Compound	Space group	Method	V/N [Å³/atom]
Ta4Ru2C3N3	P-62m	PET-OMAD-S (machine-learned potential)	10.5